Calculated properties

Au2BiSn in P-6m2
functional: MACE-MPA-0 (machine-learned potential)
V/N: 25.2 Å³ per atom